{"formula": "Na3TmSb2", "sg": "No. 206", "xc": "r2SCAN", "density [g/cm³]": 4.22, "energy above competing phases [meV/atom]": 26}
{"formula": "CrFeGe", "sg": "P4/nmm", "xc": "r2SCAN", "density [g/cm³]": 7.01, "energy above competing phases [meV/atom]": -26, "cohesive energy [eV/atom]": 4.08, "states at Fermi level [per eV per atom]": 0.35}
{"formula": "CrTiF8", "sg": "No. 92", "xc": "r2SCAN+U+rVV10", "density [g/cm³]": 3.43, "energy above competing phases [meV/atom]": 9}
{"formula": "HgTeS3", "sg": "No. 144", "xc": "r2SCAN", "density [g/cm³]": 5.28, "cohesive energy [eV/atom]": 2.36}
{"formula": "Fe5N", "sg": "No. 187", "xc": "r2SCAN", "density [g/cm³]": 7.32, "energy above competing phases [meV/atom]": 203, "cohesive energy [eV/atom]": 4.56, "states at Fermi level [per eV per atom]": 0.86}
{"formula": "BC2N", "sg": "P-6m2", "xc": "r2SCAN+rVV10", "density [g/cm³]": 2.34, "cohesive energy [eV/atom]": 7.32, "states at Fermi level [per eV per atom]": 0.00}
{"formula": "Sn2TaO6", "sg": "No. 15", "xc": "r2SCAN+rVV10", "density [g/cm³]": 7.63, "energy above competing phases [meV/atom]": 3, "cohesive energy [eV/atom]": 5.97}
{"formula": "SrSc2O4", "sg": "P21/m", "lab value": "SrSc2O4 (Pnma): density = 4.59 g/cm³", "xc": "r2SCAN", "density [g/cm³]": 4.15, "cohesive energy [eV/atom]": 6.65}
{"formula": "NaIn4PbSb3", "sg": "No. 215", "xc": "r2SCAN+rVV10", "density [g/cm³]": 5.86, "energy above competing phases [meV/atom]": 71, "cohesive energy [eV/atom]": 2.71, "states at Fermi level [per eV per atom]": 0.00}
{"formula": "Nb5N2", "sg": "No. 15", "xc": "r2SCAN", "density [g/cm³]": 8.16, "cohesive energy [eV/atom]": 6.83, "states at Fermi level [per eV per atom]": 0.495}
{"formula": "NiZn2Al", "sg": "No. 156", "xc": "r2SCAN", "density [g/cm³]": 6.59, "energy above competing phases [meV/atom]": 80, "cohesive energy [eV/atom]": 3.08, "states at Fermi level [per eV per atom]": 0.25}
{"formula": "MnFeIn2O6", "sg": "Pnma", "xc": "r2SCAN+U+rVV10", "density [g/cm³]": 6.23, "energy above competing phases [meV/atom]": 1}
{"formula": "LaAlZrO5", "sg": "C2/c", "xc": "r2SCAN", "density [g/cm³]": 5.12, "cohesive energy [eV/atom]": 7.03}
{"formula": "Rh2SiSe5", "sg": "R-3m", "xc": "r2SCAN+rVV10", "density [g/cm³]": 5.96, "energy above competing phases [meV/atom]": 179, "cohesive energy [eV/atom]": 4.11, "states at Fermi level [per eV per atom]": 0.14}
{"formula": "NaGaSn", "sg": "F-43m", "xc": "r2SCAN+rVV10", "density [g/cm³]": 4.74, "energy above competing phases [meV/atom]": 134, "cohesive energy [eV/atom]": 2.66, "states at Fermi level [per eV per atom]": 0.05}
{"formula": "AlPO4 (aluminium orthophosphate)", "sg": "No. 218", "lab value": "AlPO4 (phase not stated): density = 2.57 g/cm³ (single crystal)", "xc": "r2SCAN+rVV10", "density [g/cm³]": 1.78, "energy above competing phases [meV/atom]": 42, "cohesive energy [eV/atom]": 5.96}
{"formula": "BiCuNi2O4", "sg": "No. 11", "case": "spin-restricted", "xc": "r2SCAN+rVV10", "density [g/cm³]": 8.11, "cohesive energy [eV/atom]": 4.45, "states at Fermi level [per eV per atom]": 0.227}
{"formula": "PbSnMoO6", "sg": "P3", "xc": "r2SCAN", "density [g/cm³]": 6.51, "energy above competing phases [meV/atom]": 156, "cohesive energy [eV/atom]": 4.98}
{"formula": "W2O5 (tungsten(V) oxide)", "sg": "No. 164", "xc": "r2SCAN+U", "density [g/cm³]": 5.14}
{"formula": "BaHfAg4", "sg": "No. 51", "xc": "r2SCAN", "density [g/cm³]": 8.74, "energy above competing phases [meV/atom]": 170, "cohesive energy [eV/atom]": 3.33, "states at Fermi level [per eV per atom]": 0.61}
{"formula": "TiTa2AgZnSn2Ge", "sg": "P4bm", "xc": "r2SCAN", "density [g/cm³]": 9.85, "energy above competing phases [meV/atom]": 124, "cohesive energy [eV/atom]": 4.56, "states at Fermi level [per eV per atom]": 0.36}
{"formula": "Tl5Si2", "sg": "No. 164", "xc": "r2SCAN", "density [g/cm³]": 9.05, "energy above competing phases [meV/atom]": 33, "cohesive energy [eV/atom]": 2.79, "states at Fermi level [per eV per atom]": 0.34}
{"formula": "Re5B7", "sg": "No. 194", "xc": "r2SCAN", "density [g/cm³]": 14.25, "energy above competing phases [meV/atom]": 196, "cohesive energy [eV/atom]": 6.97, "states at Fermi level [per eV per atom]": 0.44}
{"formula": "CrGeTe3 (chromium germanium tritelluride)", "sg": "No. 43", "lab value": "CrGeTe3 (trigonal, R-3): density = 6.091 g/cm³ (293 K, calculated from X-ray cell)", "xc": "r2SCAN+rVV10", "density [g/cm³]": 6.00, "energy above competing phases [meV/atom]": 81, "cohesive energy [eV/atom]": 3.28}